orthorhombic CsPbCl3 (space group Pnma) by HSE => calculated band gap 3.1 eV
Pd$_4$Ag (space group Immm) by r²SCAN => interband ε2 (0.5 eV) 111, interband ε2 (0.75 eV) 69, interband ε2 (1 eV) 42, interband ε2 (1.25 eV) 32, interband ε2 (1.5 eV) 25, interband ε2 (2 eV) 17